Na2LiWO3F3 (R3)
functional: PBEsol
remark: doubtful: the cell and its end members may not have kept one structure
energy of mixing from Na3WO3F3 and Li3WO3F3 in the R3 structure: 8.591 meV/atom